With SG4, we obtain for InGaPSb (space group Pmm2) a mean atomic volume of 27 A^3/atom.